When Sr4FeSbO8 in Cmmm is calculated with r2SCAN+U shifted to the HSE06 gap, the refractive index at long wavelengths is 1.91, the electronic permittivity is 3.66, the refractive index at 589 nm is 1.96, the birefringence at long wavelengths is 0.042, the birefringence at 589 nm is 0.049 and the Abbe number is 30.
We ran r2SCAN shifted to the HSE06 gap on K5VO4F2 in Amm2 and found that its refractive index at long wavelengths is 1.60, its electronic permittivity is 2.56, its refractive index at 589 nm is 1.62, its birefringence at long wavelengths is 0.006, its birefringence at 589 nm is 0.007 and its Abbe number is 35.
When tetragonal MgP2 in P4_32_12 is calculated with r2SCAN shifted to the HSE06 gap, the refractive index at long wavelengths is 2.62, the electronic permittivity is 6.86, the refractive index at 589 nm is 2.91, the birefringence at long wavelengths is 0.116, the birefringence at 589 nm is 0.206 and the onset of direct absorption at 1 per μm is 2.34 eV.
When hexagonal antiperovskite Ba3SbN in P6_3/mmc is calculated with r2SCAN+rVV10 shifted to the HSE06 gap, the refractive index at long wavelengths is 2.93, the electronic permittivity is 8.56, the refractive index at 589 nm is 3.63, the birefringence at long wavelengths is 0.077, the birefringence at 589 nm is 0.038 and the onset of direct absorption at 1 per μm is 1.67 eV.
When monoclinic C12H8CoN4 in C2/c is calculated with r2SCAN+rVV10 shifted to the HSE06 gap, the refractive index at long wavelengths is 1.83, the electronic permittivity is 3.37, the refractive index at 589 nm is 1.89, the birefringence at long wavelengths is 0.357, the birefringence at 589 nm is 0.412 and the Abbe number is 21.
When monoclinic LiGa(BO3)(OH)·H2O in Cc is calculated with r2SCAN+rVV10 shifted to the HSE06 gap, the refractive index at long wavelengths is 1.50, the electronic permittivity is 2.26, the refractive index at 589 nm is 1.51, the birefringence at long wavelengths is 0.064, the birefringence at 589 nm is 0.065 and the Abbe number is 69.
When Cu3Ga2(SeO3)6 in P21/c is calculated with r2SCAN shifted to the HSE06 gap, the refractive index at long wavelengths is 1.91, the electronic permittivity is 3.64, the refractive index at 589 nm is 1.95, the birefringence at long wavelengths is 0.059, the birefringence at 589 nm is 0.055 and the Abbe number is 24.
We ran r2SCAN+U+rVV10 shifted to the HSE06 gap on Li2MoBr6 in R-3 and found that its refractive index at long wavelengths is 2.27, its electronic permittivity is 5.14, its refractive index at 589 nm is 1.99, its birefringence at long wavelengths is 0.040, its birefringence at 589 nm is 0.124 and its onset of direct absorption at 1 per μm is 1.29 eV.